monoclinic ordered Hf0.5Zr0.5Ge0.5Si1.5 in C2 by PET-OMat-S (machine-learned potential) => ΔE_mix vs. C2 Hf2GeSi3 and C2 Zr2GeSi3 0.026 meV atom⁻¹
TaSiC2 in R3m, P substituting for Si, 1 in 7 by GGA-PBEsol (remark: doubtful: it includes the strain energy of another functional's geometry) => energy of substitution 0.9 eV
2H-tantalum disulfide by PBE+D3(BJ) => a-axis length 3.301 Å, lattice parameter c 12.02 Å, density 7.176 g/cm³, nearest-neighbor distance averaged over all atoms 2.469 Å, average spacing between neighboring layers 6.008 Å [experiment: a = 3.316 Å (2H (C27)), density = 6.86 g/cm³ (hexagonal)]
monoclinic ordered GaAs0.8Sb0.2 in Cm, P incorporated on the As sublattice (site 3 of 4), 1 out of 12 by r²SCAN (remark: doubtful: it includes the strain energy of another functional's geometry) => energy of substitution -0.1 eV
AlInGa2O6 in R3 by GGA-PBEsol => ⟨ε∞⟩ 4.247, polarization-averaged long-wavelength refractive index 2.061, Δn (ne − no) -0.054
rhombohedral TiGa3O6 in R3 by WC (remark: doubtful: it includes the strain energy of another functional's geometry) => ΔEf -2.1 eV/atom
α-quartz SiO2 in P3121, (0001) surface, 9.1 Å film by HSE06@PBE => calculated band-gap energy 5.6 eV [experiment: bulk SiO2 (quartz, P3121): band gap = 9.0 eV (approximate)]
tetragonal MnFe2Co6Si3 in I4/mmm, neutral Fe-on-Si antisite defect (site 1 of 2), simulation box of 24 atoms by GGA-PBE => average displacement of first-nearest-neighbor atoms away from the defect site 0.026 Å, maximum displacement of a host atom from its unrelaxed position 0.041 Å